DFT results

compound & symmetry & measured & functional & formation energy [eV atom⁻¹] \\
\hline
hexagonal Li2O2 & P63/mmc & formation enthalpy = -634.3 kJ/mol (298.15 K) & r2SCAN & -1.53 \\